formula & space group & functional & result \\
\hline
C8H14CaN4O8S2 & P-1, No. 2 & r2SCAN+rVV10 shifted to the HSE06 gap & refractive index at 589 nm (at 39° from b) 1.57; refractive index at 589 nm (at 39° from c) 1.98; refractive index at 589 nm (at 54° from b) 2.01 \\
molybdenum(V) fluoride & C2/c, No. 15 & hybrid DFT (HSE06) & calculated band gap 1.9 eV \\